{"formula": "Al3BN2P2", "sg": "P-4m2", "xc": "optB88-vdW", "atomic volume [Å³/atom]": 13.1}
{"formula": "Cu3O", "sg": "P-31m", "case": "at 3 GPa", "xc": "r2SCAN+D4", "atomic volume [Å³/atom]": 10.4}
{"formula": "Mg₂HfTiN₄ (magnesium hafnium titanium nitride)", "sg": "P2/m", "case": "uniaxial strain ε = +1% along [001]", "xc": "DFT-r2SCAN", "atomic volume [Å³/atom]": 10.5}
{"formula": "Ta-Ru-Ir-Rh compound TaRuIrRh", "sg": "Pmmm", "xc": "DFT (LDA)", "atomic volume [Å³/atom]": 14.1}
{"formula": "Cu₂In₂S₃Te", "sg": "C2", "xc": "r2SCAN+SOC", "atomic volume [Å³/atom]": 23.2}
{"formula": "Ga₂Se₂S", "sg": "Cm", "case": "-3% equibiaxial strain in (100)", "xc": "r2SCAN+D3(BJ)", "atomic volume [Å³/atom]": 21.3}
{"formula": "Mg-Au-Zn-Sn compound MgAu₂ZnSn", "sg": "P3m1", "xc": "DFT-r2SCAN", "atomic volume [Å³/atom]": 19.9}
{"formula": "Pd₄S (palladium sulfide)", "sg": "P4̄2₁c", "case": "uniaxial strain ε = +1.2% along [100]", "xc": "r2SCAN+SOC", "atomic volume [Å³/atom]": 14.9}